Simulation summary

* the reaction Ti(CH3)Cp2* → TiCp2* + CH3* on Si/Ti-terminated Ti5Si3(0001): harmonic transition-state theory on r2SCAN+rVV10//rev-vdW-DF2 (remark: the same calculation in rev-vdW-DF2 missed its lab check on barriers; run without spin, with rev-vdW-DF2's change with spin added; the program warned about an electronic state) log10 of the backward rate constant in s⁻¹ (300 °C, per site at unit coverages) -0.8
* SiHMe3 adsorbed on bare monoclinic HfO2(001), adsorbed without dissociation, 0.95/nm²: HSE06-D3//r2SCAN+rVV10 (remark: not checked against measurements; the surface is metastable, as it has a lower form; at best metastable, as a reacted form is lower in r2SCAN+rVV10) adsorption energy (negative if bound) -1.13 eV
* clean Pt(111), ordered monolayer of the carboxylic acid C13H23F3O2 (R-COOH → RCOO* + ½ H2, R = 12,12,12-trifluorododecyl), 5 molecules per square nanometre, with 1 in the computational cell: rev-vdW-DF2 (remark: not checked against measurements) reaction energy per molecule (from the uncoated surface and the gas, negative if favourable) -1.16 eV, reaction energy per area (from the uncoated surface and the gas, negative if favourable) -5.8 eV/nm², work function of the uncoated surface 5.98 eV
* reaction Al(Me-amd)Cl2* → Al(Me-amd)Cl* + Cl* on Al-terminated Ni2Al3(10-11), Me-amd: N,N'-dimethylacetamidinate: r2SCAN+rVV10//rev-vdW-DF2 (remark: this method puts whole depositions too far uphill) reaction energy (each species adsorbed separately) -0.33 eV
* HfO2 in the tetragonal P42/nmc phase with 6.25% yttrium and 6.25% vanadium substitution on the cation sublattice, cell and ions relaxed to zero stress, single Hf28Y2V2O64 SQS cell: HSE06 on r2SCAN+rVV10 geometries (remark: not checked against measurements; the tetragonal cell is distorted, and is tetragonal only on average) computed band gap (counting any defect levels) 3.84 eV
* rutile TiO2, osmium-on-titanium substitution (Os_{Ti}), spin magnetic moments of 2 and 1 μB in charge states 0 and -1, respectively: r2SCAN meta-GGA (remark: depends on the cell's size; from an extrapolated curve; such values missed their lab check) relaxation energy (charge -1, from the geometry of charge 0) 0.41 eV, Huang Rhys factor (charge -1, from the geometry of charge 0) 9.2
* amorphous SiO2 with 4.1 OH/nm², band of the Si-O stretch of OH bonded to Si (mixed with the motion of the slab's own bonds; the lower in wavenumber of 2 such; 2 modes per cell) at the reacting site after the step O-H* + O-HfBr3* → (O)2HfBr2* + HBr (earlier: HfBr4 binds at O-H and loses Br as HBr), 1.5 nm² supercell: DFT (PBEsol) (remark: not checked against measurements; one small patch, and a learned potential made the glass; the product may have lower forms) infrared intensity (per cell, field normal to the surface) 20 km/mol
* clean Al(111), ordered monolayer of the thiol C11H24S (R-SH → RS* + ½ H2, R = undecyl), 4.84 molecules per square nanometre, with 1 in the computational cell: r2SCAN+rVV10 on rev-vdW-DF2 geometries (remark: not checked against measurements; a thicker slab binds a little more weakly) reaction energy per molecule (from the uncoated surface and the gas, negative if favourable) -1.91 eV
* reaction Ru(Me-amd)2(CO)2* → Ru(Me-amd)2(CO)* + CO* on Ru(10-15) precovered with 5.9 NH per nm², 1.69 nm² cell, Me-amd: N,N'-dimethylacetamidinate: optB88-vdW//rev-vdW-DF2 (remark: the same calculation in rev-vdW-DF2 missed its lab check on clean surfaces' barriers; the layer rearranges into a higher form than its reference, and a lower one may exist; the search may have missed a lower arrangement of the layer; any barrier to entering the layer is left out) energy of the transition state relative to the gas-phase reactant -2.49 eV
* MgCl2(10-14), ligand transfer Cl* + Hacnac → acnac* + HCl (acnac = 4-iminopent-2-en-2-olate), which hands acnac to a top Mg atom (originally bonded to 5 Cl), 1.56 nm² cell: HSE06-D3(BJ)//r2SCAN+rVV10 (remark: r2SCAN+rVV10 missed its lab check on barriers; the product has a lower form) overall barrier (largest rise from any state to a later one, desorption included) 2.06 eV
* gaseous SO2(OH), name: hydroxodioxosulfur: binary-encounter-Bethe (BEB) theory on G0W0 levels//ωB97X-D3(BJ) (remark: not checked against measurements) electron energy at the peak of the ionization cross section 95 eV
* HBr-adsorbed GaAs(110) (surface density 0.7 HBr nm⁻², no preadsorbed species), reaction HBr(g) → HBr(surface, split or whole), surface unit cell of 1.35 nm²: r2SCAN+rVV10 (remark: this method missed its lab check on metals) mean reaction energy (from zero up to this coverage) -1.46 eV